Formula, Case, Theory, Remark, Result
amorphous InGaZnO4 quenched at 270 K/ps, "O atom (bonded to 2 In, 1 Ga and 1 Zn at 1.88 to 2.21 Å), sample 8, generated by quenching, no defect introduced", LAK on r2SCAN geometries, such values missed their lab check; a learned potential made the glass, quadrupole coupling C_Q of ¹⁷O -3.08 MHz
dissociative attachment process e + SOF2 → F + SOF⁻ in the gas phase, -, B2GP-PLYP-D3(BJ)//ωB97X-D3(BJ), not checked against measurements, thermochemical threshold energy at 0 K 2.59 eV
isolated neutral N–La diatomic system, "ΔE = E_pair − ΣE_atom, lowest electronic state identified", scalar-relativistic PBE0, not checked against measurements, interaction energy (0.2 Å apart) 7221.6 eV; interaction energy (0.25 Å apart) 4439.8 eV; interaction energy (0.3 Å apart) 2925.1 eV; interaction energy (0.35 Å apart) 2034.2 eV; interaction energy (0.4 Å apart) 1455.8 eV; interaction energy (0.45 Å apart) 1055.3 eV
Ge (Fd-3m) with Sb on 0.781% of the Ge sites (3.4×10²⁰ cm⁻³), "periodic array of neutral dopants, at the undoped r2SCAN lattice, no spin-orbit coupling, conduction band edge taken at L", TASK on r2SCAN geometries, the same calculation in HSE06 missed its lab check; the sampled k-points may miss some valleys, Fermi level above the valence band edge 1.052 eV; rise of the absorption edge 0.366 eV; optical effective mass of the electrons 0.150 m_e; unscreened plasma energy 1.77 eV
gas-phase reaction ZrF4(NH3) → ZrF4 + NH3, -, PBE0-D3(BJ), -, Zr-N distance to the leaving ligand in the reactant 2.458 Å; total Wiberg-Mayer bond order to the leaving ligand 0.29; relaxed force constant of the bond that breaks 79 N/m; Bader charge on the leaving ligand in the reactant 0.09 e; electronic dissociation energy to unrelaxed fragments 118 kJ/mol
the gas-phase dissociative electron attachment e⁻ + AlCl2(NC4H8) → AlCl2⁻ + NC4H8, ligand: pyrrolidino, r2SCAN-D4//ωB97X-D3(BJ), not checked against measurements, thermochemical threshold energy at 0 K 1.54 eV
"methylated amorphous SiO2 (a model of SiOCH), with 2.8 Si-CH3 and 1.4 OH per nm²", "reaction [C2H3O2]* + Ru(dmbd)(CO)3 → [C2H3O2]Ru(dmbd)(CO)2* + CO (Ru(dmbd)(CO)3 = tricarbonyl(2,3-dimethylbutadiene)ruthenium) at a full inhibitor layer of acetic acid (bound by AcOH + OH* → C2H3O2* + H2O; 0.7 per nm²), 1.45 nm² cell", optB88-vdW//r2SCAN+rVV10, "not checked against measurements; from a constrained structure, not a true saddle; one patch of a glass that a learned potential made; the slab may have a lower form", transition-state energy (relative to the separated reactants) 1.02 eV; activation barrier (from the adsorbed state) 1.86 eV
CHNH2(ads) → CNH2(ads) + H(ads) on Si-terminated IrSi(011) (axes b < a < c), -, RPBE//rev-vdW-DF2, -, activation barrier from the adsorbed reactant 1.11 eV
"hydroxylated monoclinic HfO2(-111), with 2.3 terminal OH and 2.3 bridging OH per nm²", "recoil ejection of OH from the surface, individual trajectory after a 6.542 eV surface-normal kick toward the vacuum on OH as a whole, linked to the slab by 1 O–Hf bond, its O located 0.57 Å below the uppermost atom, 1.31 nm² cell at 0 K", r2SCAN molecular dynamics, -, force pulling the OH back (at 6.45 fs) 3.09 eV/Å; force pulling the OH back (at 13.8 fs) 2.49 eV/Å; force pulling the OH back (at 22.34 fs) 1.66 eV/Å; force pulling the OH back (at 31.34 fs) 1.14 eV/Å; force pulling the OH back (at 41.84 fs) 0.86 eV/Å; force pulling the OH back (at 53.84 fs) 0.50 eV/Å
CH3NH* dissociation to CH2NH* + H* at the (111) surface of molybdenum, -, optB88-vdW//rev-vdW-DF2, not checked against measurements, reaction energy (each species adsorbed separately) -0.15 eV
"CH2F2 adsorbed on a bare NiSi(010) slab, Pnma convention with the shortest lattice constant along b", "coverage 0.89 per nm², reacted: split into CH2F (on Si) and F (on Si), 1 C-F bond opened", r2SCAN+rVV10, "not checked against measurements; the thin slab distorts; the surface is metastable, as it has a lower form; other products may be lower", reactive adsorption energy from the gas (negative if exothermic) -2.95 eV
substitutional Cu on Ru sites at the Σ3 (111)[1-10] STGB in CsCl-structured RuAl, areal solute density 1.62 atoms/nm², LAK + Landauer transport, the same calculation in r2SCAN missed its lab check on pure metals' clean boundaries; the solute hardly binds there; the solute's site lies off the boundary plane; the functionals differ widely on the added resistance; may not be converged, specific resistance added to the clean boundary's 0.36 fΩ m²; specific resistance 1.88 fΩ m²; mean electron reflection probability 72.3 %; Landauer conductance per area 0.3837 ×10¹⁵ S/m²